an isolated pair of neutral Rb and La atoms, lowest electronic state found, relative to the separate atoms
functional: scalar-relativistic MP2
remark: not checked against measurements
interatomic potential at 2.6 Å: 1.201 eV
interatomic potential at 2.8 Å: 0.450 eV
interatomic potential at 3 Å: 0.335 eV
interatomic potential at 3.25 Å: 0.100 eV

neutral Ar atom interacting with a neutral Ti atom in vacuum, lowest electronic state found, relative to the separate atoms
functional: scalar-relativistic r²SCAN
remark: not checked against measurements
interatomic potential at 0.2 Å: 7685.2 eV
interatomic potential at 0.25 Å: 4935.1 eV
interatomic potential at 0.3 Å: 3254.4 eV
interatomic potential at 0.35 Å: 2226.7 eV
interatomic potential at 0.4 Å: 1580.9 eV
interatomic potential at 0.45 Å: 1151.9 eV

neutral Si atom interacting with a neutral Fe atom in vacuum, lowest electronic state found, relative to the separate atoms
functional: scalar-relativistic CCSD(T)
remark: not checked against measurements
interatomic potential at 1.2 Å: 21.89 eV
interatomic potential at 1.3 Å: 13.29 eV
interatomic potential at 1.4 Å: 7.874 eV
interatomic potential at 1.5 Å: 4.320 eV
interatomic potential at 1.6 Å: 1.979 eV
interatomic potential at 1.8 Å: -0.730 eV

an isolated pair of neutral Si and Pb atoms, lowest electronic state found, relative to the separate atoms
functional: scalar-relativistic PBE0
remark: not checked against measurements; lacks spin-orbit coupling, which matters here
interatomic potential at 1.6 Å: 9.681 eV
interatomic potential at 1.8 Å: 2.811 eV
interatomic potential at 2 Å: -0.340 eV
interatomic potential at 2.2 Å: -1.904 eV

neutral S atom interacting with a neutral Mn atom in vacuum, lowest electronic state found, relative to the separate atoms
functional: scalar-relativistic CCSD(T)
remark: not checked against measurements
interatomic potential at 1.8 Å: -1.619 eV

neutral Na atom interacting with a neutral Al atom in vacuum, lowest electronic state found, relative to the separate atoms
functional: scalar-relativistic ωB97M-V
remark: not checked against measurements
interatomic potential at 1.4 Å: 9.231 eV
interatomic potential at 1.5 Å: 6.985 eV
interatomic potential at 1.6 Å: 5.322 eV
interatomic potential at 1.8 Å: 3.062 eV
interatomic potential at 2 Å: 1.636 eV
interatomic potential at 2.2 Å: 0.615 eV

neutral Al atom interacting with a neutral Cs atom in vacuum, lowest electronic state found, relative to the separate atoms
functional: scalar-relativistic Hartree-Fock
remark: not checked against measurements
interatomic potential at 2 Å: 6.035 eV
interatomic potential at 2.2 Å: 3.370 eV
interatomic potential at 2.4 Å: 1.840 eV
interatomic potential at 2.6 Å: 0.927 eV
interatomic potential at 2.8 Å: 0.388 eV

neutral Sb atom interacting with a neutral Hf atom in vacuum, lowest electronic state found, relative to the separate atoms
functional: scalar-relativistic CCSD(T)
remark: not checked against measurements; lacks spin-orbit coupling, which matters here
interatomic potential at 1.8 Å: 9.154 eV
interatomic potential at 2 Å: 1.940 eV
interatomic potential at 2.2 Å: -1.315 eV
interatomic potential at 2.4 Å: -2.445 eV

neutral Mn atom interacting with a neutral Ag atom in vacuum, lowest electronic state found, relative to the separate atoms
functional: scalar-relativistic CCSD(T)
remark: not checked against measurements
interatomic potential at 0.7 Å: 567.5 eV
interatomic potential at 0.8 Å: 331.4 eV
interatomic potential at 0.9 Å: 203.0 eV
interatomic potential at 1 Å: 128.6 eV
interatomic potential at 1.1 Å: 83.53 eV
interatomic potential at 1.3 Å: 37.13 eV

neutral Ge atom interacting with a neutral Br atom in vacuum, lowest electronic state found, relative to the separate atoms
functional: scalar-relativistic ωB97M-V
remark: not checked against measurements
interatomic potential at 2 Å: -2.549 eV

neutral Zn atom interacting with a neutral Au atom in vacuum, lowest electronic state found, relative to the separate atoms
functional: scalar-relativistic ωB97M-V
remark: not checked against measurements
interatomic potential at 1.4 Å: 30.64 eV
interatomic potential at 1.5 Å: 19.10 eV
interatomic potential at 1.6 Å: 11.65 eV
interatomic potential at 1.8 Å: 3.747 eV
interatomic potential at 2 Å: 0.570 eV
interatomic potential at 2.2 Å: -0.572 eV

neutral As atom interacting with a neutral Zr atom in vacuum, lowest electronic state found, relative to the separate atoms
functional: scalar-relativistic ωB97M-V
remark: not checked against measurements
interatomic potential at 2.2 Å: -2.734 eV

neutral Rb atom interacting with a neutral Xe atom in vacuum, lowest electronic state found, relative to the separate atoms
functional: scalar-relativistic PBE0
remark: not checked against measurements
interatomic potential at 0.3 Å: 11556.9 eV
interatomic potential at 0.35 Å: 7904.5 eV
interatomic potential at 0.4 Å: 5435.7 eV
interatomic potential at 0.45 Å: 3870.8 eV
interatomic potential at 0.5 Å: 2862.2 eV
interatomic potential at 0.6 Å: 1674.2 eV

neutral Ne atom interacting with a neutral V atom in vacuum, lowest electronic state found, relative to the separate atoms
functional: scalar-relativistic ωB97M-V
remark: not checked against measurements
interatomic potential at 0.9 Å: 69.27 eV
interatomic potential at 1 Å: 46.36 eV
interatomic potential at 1.1 Å: 30.30 eV
interatomic potential at 1.2 Å: 19.32 eV
interatomic potential at 1.3 Å: 12.19 eV
interatomic potential at 1.4 Å: 7.695 eV

neutral Be atom interacting with a neutral Sb atom in vacuum, lowest electronic state found, relative to the separate atoms
functional: scalar-relativistic CCSD(T)
remark: not checked against measurements
interatomic potential at 0.125 Å: 9321.3 eV
interatomic potential at 0.15 Å: 6804.7 eV
interatomic potential at 0.2 Å: 4034.9 eV
interatomic potential at 0.25 Å: 2555.9 eV
interatomic potential at 0.3 Å: 1686.9 eV
interatomic potential at 0.35 Å: 1161.1 eV

an isolated pair of neutral B and Lu atoms, lowest electronic state found, relative to the separate atoms
functional: scalar-relativistic r²SCAN
remark: not checked against measurements
interatomic potential at 1.6 Å: 1.436 eV
interatomic potential at 1.8 Å: -0.981 eV
interatomic potential at 2 Å: -2.279 eV

neutral C atom interacting with a neutral Ta atom in vacuum, lowest electronic state found, relative to the separate atoms
functional: scalar-relativistic LDA
remark: not checked against measurements; lacks spin-orbit coupling, which matters here
interatomic potential at 1.4 Å: -3.335 eV
interatomic potential at 1.5 Å: -5.623 eV

an isolated pair of neutral Zn and Cs atoms, lowest electronic state found, relative to the separate atoms
functional: scalar-relativistic r²SCAN
remark: not checked against measurements
interatomic potential at 0.3 Å: 9809.6 eV
interatomic potential at 0.35 Å: 6614.2 eV
interatomic potential at 0.4 Å: 4644.6 eV
interatomic potential at 0.45 Å: 3267.1 eV
interatomic potential at 0.5 Å: 2345.7 eV
interatomic potential at 0.6 Å: 1305.2 eV

neutral Na atom interacting with a neutral Mo atom in vacuum, lowest electronic state found, relative to the separate atoms
functional: scalar-relativistic PBE0
remark: not checked against measurements
interatomic potential at 0.5 Å: 934.5 eV
interatomic potential at 0.6 Å: 514.2 eV
interatomic potential at 0.7 Å: 299.6 eV
interatomic potential at 0.8 Å: 187.6 eV
interatomic potential at 0.9 Å: 124.6 eV
interatomic potential at 1 Å: 84.57 eV

neutral Au atom interacting with a neutral Bi atom in vacuum, lowest electronic state found, relative to the separate atoms
functional: scalar-relativistic LDA
remark: not checked against measurements; lacks spin-orbit coupling, which matters here
interatomic potential at 2 Å: 0.971 eV
interatomic potential at 2.2 Å: -2.039 eV
interatomic potential at 2.4 Å: -3.011 eV

an isolated pair of neutral Mg and Au atoms, lowest electronic state found, relative to the separate atoms
functional: scalar-relativistic PBE0
remark: not checked against measurements
interatomic potential at 0.6 Å: 781.0 eV
interatomic potential at 0.7 Å: 461.6 eV
interatomic potential at 0.8 Å: 285.1 eV
interatomic potential at 0.9 Å: 181.0 eV
interatomic potential at 1 Å: 117.0 eV
interatomic potential at 1.1 Å: 75.62 eV

neutral Ag atom interacting with a neutral Bi atom in vacuum, lowest electronic state found, relative to the separate atoms
functional: scalar-relativistic CCSD(T)
remark: not checked against measurements; lacks spin-orbit coupling, which matters here
interatomic potential at 2 Å: 2.637 eV
interatomic potential at 2.2 Å: -0.094 eV
interatomic potential at 2.4 Å: -1.155 eV

homonuclear pair of neutral hafnium atoms in isolation, lowest electronic state found, relative to the separate atoms
functional: scalar-relativistic Hartree-Fock
remark: not checked against measurements
interatomic potential at 0.4 Å: 9844.9 eV
interatomic potential at 0.45 Å: 6833.9 eV
interatomic potential at 0.5 Å: 4834.5 eV
interatomic potential at 0.6 Å: 2472.3 eV
interatomic potential at 0.7 Å: 1318.2 eV
interatomic potential at 0.8 Å: 744.5 eV

neutral C atom interacting with a neutral Cd atom in vacuum, lowest electronic state found, relative to the separate atoms
functional: scalar-relativistic LDA
remark: not checked against measurements
interatomic potential at 1.6 Å: 0.782 eV
interatomic potential at 1.8 Å: -1.100 eV
interatomic potential at 2 Å: -1.660 eV

neutral Si atom interacting with a neutral Ti atom in vacuum, lowest electronic state found, relative to the separate atoms
functional: scalar-relativistic ωB97M-V
remark: not checked against measurements
interatomic potential at 1 Å: 70.64 eV
interatomic potential at 1.1 Å: 43.91 eV
interatomic potential at 1.2 Å: 27.50 eV
interatomic potential at 1.3 Å: 17.45 eV
interatomic potential at 1.4 Å: 11.00 eV
interatomic potential at 1.5 Å: 6.523 eV

neutral Ar atom interacting with a neutral In atom in vacuum, lowest electronic state found, relative to the separate atoms
functional: scalar-relativistic r²SCAN
remark: not checked against measurements
interatomic potential at 0.6 Å: 939.6 eV
interatomic potential at 0.7 Å: 556.2 eV
interatomic potential at 0.8 Å: 336.6 eV
interatomic potential at 0.9 Å: 213.5 eV
interatomic potential at 1 Å: 141.3 eV
interatomic potential at 1.1 Å: 96.29 eV

an isolated pair of neutral P and Zn atoms, lowest electronic state found, relative to the separate atoms
functional: scalar-relativistic MP2
remark: not checked against measurements
interatomic potential at 1.8 Å: 1.603 eV
interatomic potential at 2 Å: 0.360 eV
interatomic potential at 2.2 Å: 0.051 eV

neutral Mg atom interacting with a neutral Ar atom in vacuum, lowest electronic state found, relative to the separate atoms
functional: scalar-relativistic r²SCAN
remark: not checked against measurements
interatomic potential at 0.125 Å: 10895.9 eV
interatomic potential at 0.15 Å: 7984.0 eV
interatomic potential at 0.2 Å: 4639.9 eV
interatomic potential at 0.25 Å: 2917.4 eV
interatomic potential at 0.3 Å: 1965.7 eV
interatomic potential at 0.35 Å: 1406.7 eV

an isolated pair of neutral Be and Zr atoms, lowest electronic state found, relative to the separate atoms
functional: scalar-relativistic CCSD(T)
remark: not checked against measurements
interatomic potential at 0.8 Å: 87.58 eV
interatomic potential at 0.9 Å: 55.34 eV
interatomic potential at 1 Å: 34.80 eV
interatomic potential at 1.1 Å: 21.97 eV
interatomic potential at 1.2 Å: 14.09 eV
interatomic potential at 1.3 Å: 9.302 eV

an isolated pair of neutral As atoms, lowest electronic state found, relative to the separate atoms
functional: scalar-relativistic r²SCAN
remark: not checked against measurements
interatomic potential at 0.25 Å: 11020.8 eV
interatomic potential at 0.3 Å: 7180.8 eV
interatomic potential at 0.35 Å: 4758.6 eV
interatomic potential at 0.4 Å: 3308.1 eV
interatomic potential at 0.45 Å: 2373.5 eV
interatomic potential at 0.5 Å: 1725.9 eV

neutral Kr atom interacting with a neutral Pt atom in vacuum, lowest electronic state found, relative to the separate atoms
functional: scalar-relativistic r²SCAN
remark: not checked against measurements; lacks spin-orbit coupling, which matters here
interatomic potential at 1.8 Å: 4.718 eV
interatomic potential at 2 Å: 1.229 eV
interatomic potential at 2.2 Å: 0.155 eV
interatomic potential at 2.4 Å: 0.009 eV
interatomic potential at 2.6 Å: 0.033 eV

neutral Be atom interacting with a neutral B atom in vacuum, lowest electronic state found, relative to the separate atoms
functional: scalar-relativistic LDA
remark: not checked against measurements
interatomic potential at 0.25 Å: 381.2 eV
interatomic potential at 0.3 Å: 258.9 eV
interatomic potential at 0.35 Å: 181.1 eV
interatomic potential at 0.4 Å: 130.2 eV
interatomic potential at 0.45 Å: 96.24 eV
interatomic potential at 0.5 Å: 73.06 eV